We ran DFT-PBEsol on the Pd2Co3 (110) surface (space group I4/mmm) (7.4 Å film) and found that its mean nearest-neighbor separation is 2.407 angstrom, its slab thickness d between the centres of the outermost atoms is 5.732 angstrom and its minimum distance between any two atoms is 2.285 angstrom. When the ordered CdSe0.5Te0.5 (11-20) surface (space group P3m1) (6.7 Å film) is calculated with DFT-PBEsol, the mean nearest-neighbor separation is 2.635 angstrom, the slab thickness d between the centres of the outermost atoms is 4.994 angstrom and the minimum distance between any two atoms is 2.564 angstrom. When the zinc-blende ZnSe (110) surface (6.1 Å film) is calculated with DFT-PBE, the mean nearest-neighbor separation is 2.433 angstrom, the slab thickness d between the centres of the outermost atoms is 4.349 angstrom and the minimum distance between any two atoms is 2.414 angstrom. When the (10-10) surface of Mg2Zn (space group P-62m) (13.9 Å film) is calculated with DFT-PBE, the mean nearest-neighbor separation is 2.835 angstrom, the slab thickness d between the centres of the outermost atoms is 12.45 angstrom and the minimum distance between any two atoms is 2.708 angstrom. When the face-centered cubic Au (111) surface (9.6 Å film) is calculated with DFT-PBE, the mean nearest-neighbor separation is 2.944 angstrom, the slab thickness d between the centres of the outermost atoms is 7.223 angstrom and the minimum distance between any two atoms is 2.935 angstrom. When a slab model of the (0001) surface of Pb (about 15 Å thick, with Sn for the outermost Pb) is calculated with DFT-PBE, the mean nearest-neighbor separation is 3.388 angstrom and the first-neighbor distance from a substitutional site to the film's host atoms is 3.359 angstrom. When the beta-GaInO3 (001) surface (11.8 Å film) is calculated with DFT-PBEsol, the mean nearest-neighbor separation is 1.896 angstrom, the slab thickness d between the centres of the outermost atoms is 10.86 angstrom and the minimum distance between any two atoms is 1.816 angstrom. We ran PBE+D3(BJ) on a free-standing 2D crystal of SnTiSe4 (space group P2/m) (1 layer) and found that its mean nearest-neighbor separation is 2.600 angstrom, its thickness excluding van der Waals radii is 3.180 angstrom, its a-axis length is 3.598 angstrom and its unit cell dimension b is 6.559 angstrom. When the Si2CGe (11-20) surface (space group P3m1) (5.1 Å film) is calculated with DFT-PBEsol, the mean nearest-neighbor separation is 1.996 angstrom, the slab thickness d between the centres of the outermost atoms is 4.588 angstrom and the minimum distance between any two atoms is 1.797 angstrom. When the Sn2CdO3 (100) surface (space group C2/m) (13.7 Å film) is calculated with DFT-PBE, the mean nearest-neighbor separation is 2.163 angstrom, the slab thickness d between the centres of the outermost atoms is 12.04 angstrom and the minimum distance between any two atoms is 2.067 angstrom. We ran DFT-PBE on the alpha-quartz GeO2 (0001) surface (space group P3_121) (11.5 Å film) and found that its mean nearest-neighbor separation is 1.771 angstrom, its slab thickness d between the centres of the outermost atoms is 8.913 angstrom and its minimum distance between any two atoms is 1.764 angstrom. We ran rev-vdW-DF2 on a sheet of Fe2AsCl (space group P4mm) (3 layers) and found that its mean nearest-neighbor separation is 2.425 angstrom, its thickness excluding van der Waals radii is 15.51 angstrom and its mean layer spacing is 6.033 angstrom. We ran DFT-PBE on the ordered Cd0.5Zn0.5S (10-10) surface (space group P6_3mc) (3.5 Å film) and found that its mean nearest-neighbor separation is 2.321 angstrom, its slab thickness d between the centres of the outermost atoms is 2.750 angstrom and its minimum distance between any two atoms is 2.263 angstrom. We ran DFT-PBEsol on the ordered In0.8Al0.2As (11-20) surface (space group R3m) (8.5 Å film) and found that its mean nearest-neighbor separation is 2.568 angstrom, its slab thickness d between the centres of the outermost atoms is 7.090 angstrom and its minimum distance between any two atoms is 2.436 angstrom. We ran DFT-r2SCAN on the BaTeO3 (001) surface (space group P2_1/m) (6.8 Å film) and found that its mean nearest-neighbor separation is 2.046 angstrom, its slab thickness d between the centres of the outermost atoms is 4.942 angstrom and its minimum distance between any two atoms is 1.865 angstrom. When the (11-20) surface of Hg2STe (space group R3m) (6.5 Å film) is calculated with DFT (LDA), the mean nearest-neighbor separation is 2.545 angstrom, the slab thickness d between the centres of the outermost atoms is 4.976 angstrom and the minimum distance between any two atoms is 2.445 angstrom. When the (11-20) surface of AgIn (space group P-6m2) (6.3 Å film) is calculated with DFT-PBEsol, the mean nearest-neighbor separation is 2.773 angstrom, the slab thickness d between the centres of the outermost atoms is 4.634 angstrom and the minimum distance between any two atoms is 2.749 angstrom. When the MgBC (11-20) surface (space group P-6m2) (4.3 Å film) is calculated with DFT-PBEsol, the mean nearest-neighbor separation is 1.832 angstrom, the slab thickness d between the centres of the outermost atoms is 3.851 angstrom and the minimum distance between any two atoms is 1.510 angstrom. We ran DFT-PBE on the ordered AlP0.5As0.25Sb0.25 (010) surface (space group Cm) (4.1 Å film) and found that its mean nearest-neighbor separation is 2.370 angstrom, its slab thickness d between the centres of the outermost atoms is 3.221 angstrom and its minimum distance between any two atoms is 2.306 angstrom. When the (11-20) surface of Al5PAs3Sb (space group R3m) (6.1 Å film) is calculated with DFT-r2SCAN, the mean nearest-neighbor separation is 2.431 angstrom, the slab thickness d between the centres of the outermost atoms is 4.973 angstrom and the minimum distance between any two atoms is 2.314 angstrom. When the AgMg2 (001) surface (space group I4/mmm) (20.2 Å film) is calculated with DFT-PBEsol, the mean nearest-neighbor separation is 2.817 angstrom, the slab thickness d between the centres of the outermost atoms is 18.68 angstrom and the minimum distance between any two atoms is 2.795 angstrom. We ran DFT-PBE on the ordered Ge0.5Si0.5O2 (100) surface (space group P-42_1m) (6.5 Å film) and found that its mean nearest-neighbor separation is 1.775 angstrom, its slab thickness d between the centres of the outermost atoms is 6.271 angstrom and its minimum distance between any two atoms is 1.714 angstrom. We ran DFT-PBE on the CuAl (001) surface (space group C2/m) (21.6 Å film) and found that its mean nearest-neighbor separation is 2.530 angstrom, its slab thickness d between the centres of the outermost atoms is 20.12 angstrom and its minimum distance between any two atoms is 2.447 angstrom. We ran DFT-PBE on the Sb2STe2 (010) surface (space group C2/m) (6.2 Å film) and found that its mean nearest-neighbor separation is 2.661 angstrom and its minimum distance between any two atoms is 2.346 angstrom. When the ZrSiC2 (11-20) surface (space group P3m1) (6.6 Å film) is calculated with DFT-PBEsol (remark: doubtful: the cells may differ in a second way, such as a distortion that only some of them made, so their differences needn't come from the stated change), the mean nearest-neighbor separation is 1.935 angstrom, the slab thickness d between the centres of the outermost atoms is 5.018 angstrom and the minimum distance between any two atoms is 1.770 angstrom. We ran DFT-PBEsol on the PdCo (10-10) surface (space group R-3m) (4.6 Å film) and found that its mean nearest-neighbor separation is 2.417 angstrom, its slab thickness d between the centres of the outermost atoms is 3.465 angstrom and its minimum distance between any two atoms is 2.330 angstrom. We ran DFT-PBEsol on the half-Heusler FeTiSb (110) surface (4.2 Å film) and found that its mean nearest-neighbor separation is 2.200 angstrom, its slab thickness d between the centres of the outermost atoms is 2.541 angstrom and its minimum distance between any two atoms is 2.036 angstrom. We ran PBE+D3(BJ) on a sheet of 1T-TiSe2 (space group P-3m1) (3 layers) and found that its mean nearest-neighbor separation is 2.542 angstrom, its thickness excluding van der Waals radii is 14.97 angstrom and its mean layer spacing is 5.919 angstrom. When the MoN (11-20) surface (space group P6_3/mmc) (4.2 Å film) is calculated with DFT (LDA), the mean nearest-neighbor separation is 2.047 angstrom, the slab thickness d between the centres of the outermost atoms is 2.675 angstrom and the minimum distance between any two atoms is 2.020 angstrom. When the RuMo (11-20) surface (space group P-6m2) (4.1 Å film) is calculated with DFT-PBEsol, the mean nearest-neighbor separation is 2.516 angstrom, the slab thickness d between the centres of the outermost atoms is 2.509 angstrom and the minimum distance between any two atoms is 2.483 angstrom. When the rhombohedral Sb (10-11) surface (14.4 Å film) is calculated with DFT-PBE, the mean nearest-neighbor separation is 2.960 angstrom, the slab thickness d between the centres of the outermost atoms is 12.70 angstrom and the minimum distance between any two atoms is 2.956 angstrom. When the LaRbO2 (11-20) surface (space group R-3m) (5.6 Å film) is calculated with DFT-PBE, the mean nearest-neighbor separation is 2.477 angstrom, the slab thickness d between the centres of the outermost atoms is 4.000 angstrom and the minimum distance between any two atoms is 2.252 angstrom.